When Ga4GeSb2Te [I-42m] (temperature: 300) is calculated with Boltzmann equation in the hybrid HSE06+D3, the mean lattice thermal conductivity at 300 K by the Boltzmann equation in HSE06 is 15.92 W/(m K), the lattice thermal conductivity in its worst direction at 300 K by the Boltzmann equation in HSE06 is 14.89 W/(m K), the ratio of the best direction's lattice thermal conductivity to the worst's at 300 K by the Boltzmann equation in HSE06 is 1.10, the mean width of the phonons, as a share of their frequency, at 300 K by the Boltzmann equation in HSE06 is 0.75 % and the share of the lattice thermal conductivity that is tunnelling between modes at 300 K by the Boltzmann equation in HSE06 is 0.77 %. We ran Boltzmann equation in the hybrid HSE06 on AlSiCN [No. 31] (temperature: 300, grain: 20) and found that its mean lattice thermal conductivity at 300 K by the Boltzmann equation in HSE06 is 264.14 W/(m K), its lattice thermal conductivity in its worst direction at 300 K by the Boltzmann equation in HSE06 is 241.90 W/(m K), its ratio of the best direction's lattice thermal conductivity to the worst's at 300 K by the Boltzmann equation in HSE06 is 1.26, its mean width of the phonons, as a share of their frequency, at 300 K by the Boltzmann equation in HSE06 is 0.18 %, its share of the lattice thermal conductivity that is tunnelling between modes at 300 K by the Boltzmann equation in HSE06 is 0.04 % and its mean lattice thermal conductivity in HSE06 at 300 K in grains of 20 nm is 28.0 W/(m K). When HgBeTe2 [I-42d] (temperature: 300) is calculated with Boltzmann equation in the hybrid HSE06, the mean lattice thermal conductivity at 300 K by the Boltzmann equation in HSE06 is 2.31 W/(m K), the lattice thermal conductivity in its worst direction at 300 K by the Boltzmann equation in HSE06 is 2.17 W/(m K), the ratio of the best direction's lattice thermal conductivity to the worst's at 300 K by the Boltzmann equation in HSE06 is 1.10 and the mean width of the phonons, as a share of their frequency, at 300 K by the Boltzmann equation in HSE06 is 1.87 %. We ran Boltzmann equation in the hybrid HSE06 on chalcopyrite CdSiAs2 (temperature: 300) and found that its mean lattice thermal conductivity at 300 K by the Boltzmann equation in HSE06 is 8.44 W/(m K), its lattice thermal conductivity in its worst direction at 300 K by the Boltzmann equation in HSE06 is 7.83 W/(m K), its ratio of the best direction's lattice thermal conductivity to the worst's at 300 K by the Boltzmann equation in HSE06 is 1.12 and its mean width of the phonons, as a share of their frequency, at 300 K by the Boltzmann equation in HSE06 is 0.93 %. We ran Boltzmann equation in the hybrid HSE06 on CuHg2InSe4 [I-42m] (temperature: 300) (remark: k-mesh untested) and found that its mean lattice thermal conductivity at 300 K by the Boltzmann equation in HSE06 is 1.47 W/(m K), its lattice thermal conductivity in its worst direction at 300 K by the Boltzmann equation in HSE06 is 1.17 W/(m K) and its ratio of the best direction's lattice thermal conductivity to the worst's at 300 K by the Boltzmann equation in HSE06 is 1.39. When Mg2Zn3TeS4 [I-4m2] (temperature: 300) is calculated with Boltzmann equation in the hybrid HSE06, the mean lattice thermal conductivity at 300 K by the Boltzmann equation in HSE06 is 7.75 W/(m K), the lattice thermal conductivity in its worst direction at 300 K by the Boltzmann equation in HSE06 is 3.69 W/(m K), the ratio of the best direction's lattice thermal conductivity to the worst's at 300 K by the Boltzmann equation in HSE06 is 2.65 and the mean width of the phonons, as a share of their frequency, at 300 K by the Boltzmann equation in HSE06 is 1.56 %. We ran Boltzmann equation in the hybrid HSE06 on CaSeO3 [No. 148] (temperature: 300) and found that its mean lattice thermal conductivity at 300 K by the Boltzmann equation in HSE06 is 2.35 W/(m K), its lattice thermal conductivity in its worst direction at 300 K by the Boltzmann equation in HSE06 is 2.21 W/(m K), its ratio of the best direction's lattice thermal conductivity to the worst's at 300 K by the Boltzmann equation in HSE06 is 1.20, its mean width of the phonons, as a share of their frequency, at 300 K by the Boltzmann equation in HSE06 is 2.96 % and its share of the lattice thermal conductivity that is tunnelling between modes at 300 K by the Boltzmann equation in HSE06 is 19.85 %. We ran Boltzmann equation in the hybrid HSE06 on Ag2Ba2Te3 [No. 12] (temperature: 300) and found that its mean lattice thermal conductivity at 300 K by the Boltzmann equation in HSE06 is 0.51 W/(m K), its lattice thermal conductivity in its worst direction at 300 K by the Boltzmann equation in HSE06 is 0.42 W/(m K), its ratio of the best direction's lattice thermal conductivity to the worst's at 300 K by the Boltzmann equation in HSE06 is 1.48, its mean width of the phonons, as a share of their frequency, at 300 K by the Boltzmann equation in HSE06 is 7.20 % and its share of the lattice thermal conductivity that is tunnelling between modes at 300 K by the Boltzmann equation in HSE06 is 27.00 %. We ran Boltzmann equation in the hybrid HSE06 on La2SnTe [I41/amd] (temperature: 300, grain: 20) (remark: without scattering by electrons; metallic, and in good metals electrons carry most of the heat; the lattice part leaves out scattering by electrons, so may be too high) and found that its mean lattice thermal conductivity at 300 K by the Boltzmann equation in HSE06 is 18.25 W/(m K), its lattice thermal conductivity in its worst direction at 300 K by the Boltzmann equation in HSE06 is 14.67 W/(m K), its ratio of the best direction's lattice thermal conductivity to the worst's at 300 K by the Boltzmann equation in HSE06 is 1.37 and its mean lattice thermal conductivity in HSE06 at 300 K in grains of 20 nm is 5.26 W/(m K). When AlMg2AsN4 [No. 31] (temperature: 300) is calculated with Boltzmann equation in the hybrid HSE06, the mean lattice thermal conductivity at 300 K by the Boltzmann equation in HSE06 is 67.48 W/(m K), the lattice thermal conductivity in its worst direction at 300 K by the Boltzmann equation in HSE06 is 50.56 W/(m K), the ratio of the best direction's lattice thermal conductivity to the worst's at 300 K by the Boltzmann equation in HSE06 is 1.54, the mean width of the phonons, as a share of their frequency, at 300 K by the Boltzmann equation in HSE06 is 0.41 % and the share of the lattice thermal conductivity that is tunnelling between modes at 300 K by the Boltzmann equation in HSE06 is 0.34 %. When Mg3Se2S [No. 164] (temperature: 300) is calculated with Boltzmann equation in the hybrid HSE06, the mean lattice thermal conductivity at 300 K by the Boltzmann equation in HSE06 is 4.33 W/(m K), the lattice thermal conductivity in HSE06 at 300 K in the worst direction is 4.21 W/(m K), the ratio of the lattice thermal conductivity in HSE06 at 300 K in the best direction to that in the worst is 1.04, the mean width of the phonons, as a share of their frequency, in HSE06 at 300 K is 2.9 % and the share of the lattice thermal conductivity that is tunnelling between modes at 300 K by the Boltzmann equation in HSE06 is 5.95 %. We ran Boltzmann equation in the hybrid HSE06 on Sc2GeSe [No. 141] (temperature: 300, grain: 20) (remark: without scattering by electrons; metallic, and in good metals electrons carry most of the heat; the lattice part leaves out scattering by electrons, so may be too high) and found that its mean lattice thermal conductivity at 300 K by the Boltzmann equation in HSE06 is 22.33 W/(m K), its lattice thermal conductivity in its worst direction at 300 K by the Boltzmann equation in HSE06 is 15.79 W/(m K), its ratio of the best direction's lattice thermal conductivity to the worst's at 300 K by the Boltzmann equation in HSE06 is 1.62 and its mean lattice thermal conductivity in HSE06 at 300 K in grains of 20 nm is 8.11 W/(m K). When MgHgSn2P4 [I-4] (temperature: 300) is calculated with Boltzmann equation in the hybrid HSE06, the mean lattice thermal conductivity at 300 K by the Boltzmann equation in HSE06 is 5.69 W/(m K), the lattice thermal conductivity in its worst direction at 300 K by the Boltzmann equation in HSE06 is 5.14 W/(m K), the ratio of the best direction's lattice thermal conductivity to the worst's at 300 K by the Boltzmann equation in HSE06 is 1.16, the mean width of the phonons, as a share of their frequency, at 300 K by the Boltzmann equation in HSE06 is 0.75 % and the share of the lattice thermal conductivity that is tunnelling between modes at 300 K by the Boltzmann equation in HSE06 is 0.97 %. We ran Boltzmann equation in the hybrid HSE06 on sulvanite NbCu3Se4 (temperature: 300) and found that its mean lattice thermal conductivity at 300 K by the Boltzmann equation in HSE06 is 4.51 W/(m K), its lattice thermal conductivity in its worst direction at 300 K by the Boltzmann equation in HSE06 is 4.51 W/(m K), its ratio of the best direction's lattice thermal conductivity to the worst's at 300 K by the Boltzmann equation in HSE06 is 1.00, its mean width of the phonons, as a share of their frequency, at 300 K by the Boltzmann equation in HSE06 is 1.72 % and its share of the lattice thermal conductivity that is tunnelling between modes at 300 K by the Boltzmann equation in HSE06 is 1.35 %. We ran Boltzmann equation in the hybrid HSE06 on Hf2Lu2O7 [No. 12] (temperature: 300) and found that its mean lattice thermal conductivity at 300 K by the Boltzmann equation in HSE06 is 5.51 W/(m K), its lattice thermal conductivity in its worst direction at 300 K by the Boltzmann equation in HSE06 is 5.33 W/(m K), its ratio of the best direction's lattice thermal conductivity to the worst's at 300 K by the Boltzmann equation in HSE06 is 1.09, its mean width of the phonons, as a share of their frequency, at 300 K by the Boltzmann equation in HSE06 is 3.08 % and its share of the lattice thermal conductivity that is tunnelling between modes at 300 K by the Boltzmann equation in HSE06 is 5.64 %. When Mg2SiO4 [No. 227] (temperature: 300) is calculated with Boltzmann equation in the hybrid HSE06, the mean lattice thermal conductivity at 300 K by the Boltzmann equation in HSE06 is 30.49 W/(m K), the lattice thermal conductivity in HSE06 at 300 K in the worst direction is 30.5 W/(m K), the ratio of the best direction's lattice thermal conductivity to the worst's at 300 K by the Boltzmann equation in HSE06 is 1.00, the mean width of the phonons, as a share of their frequency, at 300 K by the Boltzmann equation in HSE06 is 0.88 % and the share of the lattice thermal conductivity that is tunnelling between modes at 300 K by the Boltzmann equation in HSE06 is 2.20 %. As measured, Mg2SiO4 (forsterite, Pnma) has a thermal conductivity of 5.12 W/(m K).